DFT results

orthorhombic Mg3O4Zn (space group No. 47), +3.38% shear deformation between [001] and [100]; PBE; electron effective mass m* 0.30 m0